Calculated properties

compound	space group	system	functional	remark	result
C2H7N3O2	P-1	-	r2SCAN+D3(BJ)	doubtful	directionally averaged hole effective mass (harmonic mean) 3.453 m_0
orthorhombic magnesium beryllium nickel sulfide (Mg₅BeNiS₈)	Immm	-	r2SCAN+rVV10	-	directionally averaged hole effective mass (harmonic mean) 0.752 m_0
orthorhombic Pb₂MgSeTe₂	Immm	-	WC	-	directionally averaged hole effective mass (harmonic mean) 0.197 m_0
orthorhombic SrB₂S₄	Cccm	-	DFT-r2SCAN	doubtful	directionally averaged hole effective mass (harmonic mean) 0.700 m_0
triclinic ZrS₂I₂	P1̄	-	r2SCAN+D3(BJ)	-	directionally averaged hole effective mass (harmonic mean) 1.488 m_0
PoBiBr	P3m1	+3% uniaxial strain along [11-20]	optB88-vdW	-	directionally averaged hole effective mass (harmonic mean) 0.553 m_0; ΔE vs. the undeformed cell 3.380 meV/atom; longitudinal stress in uniaxial tension (+) or compression (−) 0.968 GPa
monoclinic Hf₂S₃Se	Cm	-	vdW-DF-C09	doubtful: it relaxed to a cell whose proportions differ from the given one's by over 8%	directionally averaged hole effective mass (harmonic mean) 0.389 m_0
triclinic C₁₈H₁₆Cl₂N₄Pd	P1̄	pressure: 0.5 GPa	r2SCAN+D3(BJ)	doubtful	directionally averaged hole effective mass (harmonic mean) 6.217 m_0
monoclinic lead zinc tin sulfide (Pb₂ZnSn₃S₆)	C2/m	-	DFT-r2SCAN	doubtful	directionally averaged hole effective mass (harmonic mean) 0.347 m_0
cubic InSrPbSbO₆	F4̄3m	-	DFT-r2SCAN	doubtful	directionally averaged hole effective mass (harmonic mean) 1.263 m_0
monoclinic C₁₂H₁₆CdN₂O₈	C2/m	pressure: 6 GPa	r2SCAN+D3(BJ)-ATM	-	directionally averaged hole effective mass (harmonic mean) 2.389 m_0
monoclinic barium calcium oxide (BaCa₅O₆)	C2/m	(001) plane strained biaxially by +3%, remaining dimensions unchanged	DFT-r2SCAN	doubtful	directionally averaged hole effective mass (harmonic mean) 1.027 m_0
SrSnO3	Imma	+1% biaxial strain in the (100) plane	DFT-PBEsol	doubtful	directionally averaged hole effective mass (harmonic mean) 1.683 m_0
tetragonal ScB₄P₅	I4̄	-	DFT-PBEsol	-	directionally averaged hole effective mass (harmonic mean) 0.548 m_0
orthorhombic C₆H₂Br₂N₂O	P2₁2₁2₁	pressure: 2 GPa	r2SCAN+D3(BJ)-ATM	doubtful	directionally averaged hole effective mass (harmonic mean) 5.825 m_0
thortveitite-type Mg₂As₂O₇	-	-	r2SCAN+rVV10	-	directionally averaged hole effective mass (harmonic mean) 1.354 m_0; median optical transition energy E_med 11.22 eV
NaGaCr2O8	C2/m	+1.2% biaxial strain in the (100) plane	DFT-r2SCAN	doubtful	directionally averaged hole effective mass (harmonic mean) 2.114 m_0
Cs2LiYI6	Fm-3m	-	DFT-HSE06	doubtful	directionally averaged hole effective mass (harmonic mean) 0.901 m_0
C2Br6Zn	P21/c	at 2 GPa	rVV10	-	directionally averaged hole effective mass (harmonic mean) 0.899 m_0
rhombohedral barium hafnium sulfide (BaHfS₃)	R3̄	-	vdW-DF2	doubtful	directionally averaged hole effective mass (harmonic mean) 0.707 m_0
Zn2Ga3AlO8	R-3m	+1.8% shear strain between [1-100] and [0001]	DFT (LDA)	doubtful	directionally averaged hole effective mass (harmonic mean) 1.958 m_0
orthorhombic calcium tin fluoride (Ca₃SnF₂)	Cmcm	-	AM05	doubtful	directionally averaged hole effective mass (harmonic mean) 0.490 m_0
trigonal CdPb₅Se₃Te₃	P3m1	-	EV93	-	directionally averaged hole effective mass (harmonic mean) 0.220 m_0
monoclinic MnCa₂SbO₆	C2/m	-	AK13	not the ground state	directionally averaged hole effective mass (harmonic mean) 1.375 m_0; maximum spin magnetic moment on a single atom 3.794 Bohr magnetons
tetragonal CdLi₂GeS₄	I4̄2m	-	DFT-r2SCAN	doubtful	directionally averaged hole effective mass (harmonic mean) 0.713 m_0
AgLi2PSe4	I-42m	-	DFT-PBEsol	-	directionally averaged hole effective mass (harmonic mean) 0.961 m_0
trigonal magnesium cadmium zinc oxide (MgCdZn₄O₆)	P3	-	DFT-PBEsol	-	directionally averaged hole effective mass (harmonic mean) 0.497 m_0
YNaSn2S4	P2/m	-	DFT-PBEsol	-	directionally averaged hole effective mass (harmonic mean) 0.369 m_0
hexagonal potassium scandium sulfide (KScS₂)	P6₃/mmc	-	mTASK	-	directionally averaged hole effective mass (harmonic mean) 0.681 m_0
tetragonal SiSn	I4̄	-	GLLB-SC	-	directionally averaged hole effective mass (harmonic mean) 0.138 m_0
monoclinic strontium magnesium lead nitride (SrMg₃PbN₄)	Cm	-	LAK	doubtful	directionally averaged hole effective mass (harmonic mean) 1.016 m_0
rhombohedral Ag₃NO₃Se	R3c	+1% uniaxial deformation along [11̄00]	DFT-r2SCAN	doubtful	directionally averaged hole effective mass (harmonic mean) 1.514 m_0